formula; space group; method; lattice parameter along the a axis [Å]; c lattice constant [Å]
gallium monophosphide; R-3m; LDA; 3.796; 18.89